First-principles data

[r2SCAN ΔSCF on r2SCAN+rVV10 geometries] OH-terminated amorphous Al2O3 (7.2 OH nm⁻²), surface Al atom (bonded to 4 O; 3.0 Å below the surface's top heavy atom; one of 4 alike) (remark: one small patch, and a learned potential made the glass; the surface is metastable, as it has a lower form): binding energy offset of the aluminum 2p3/2 photoemission peak from the substrate's own peak = 0.11 eV, initial-state contribution to the substrate-referenced aluminum 2p3/2 binding-energy shift = -0.15 eV, final-state relaxation term in BE(Al 2p3/2) − BE(substrate Al 2p3/2) = 0.26 eV